Calculated properties

A neutral Al-on-Ti antisite in Ti2Cu3Al (P63/mmc) (36-atom cell) was studied in hybrid DFT (HSE06), where its near-Fermi-level density of states (DOS, window half-width ≈ 0.4 eV) equals 0.416 states/eV per atom, its spin polarization around the Fermi energy equals -0.24 %, its net μ_spin per cell equals 17.03 μ_B and its maximum local spin moment equals 1.312 μ_B. Within hybrid DFT (HSE06), substitutional iridium on the platinum site in Ca3Pt2In3 (P31m, No. 157) (sublattice concentration 1/6) is found to have a near-Fermi-level density of states (DOS, window half-width ≈ 0.4 eV) of 0.438 states/eV per atom.